Compound  Symmetry  Functional  Remark  Result
Au2ReTi3  P4/mmm  r²SCAN+rVV10  -  ΔHf -0.49 eV per atom
Al3Cu2Rh  Cmmm  DFT-PBEsol  -  vt (polycrystal) 3.304 km s⁻¹; θD from elastic constants 467.6 K
GaIrBe4  F-43m  DFT-PBEsol  without LO-TO splitting  highest optical phonon frequency at Γ 791 cm⁻¹
AgPdAl2  Fm-3m  DFT (LDA)  without LO-TO splitting  highest optical phonon frequency at Γ 274 cm⁻¹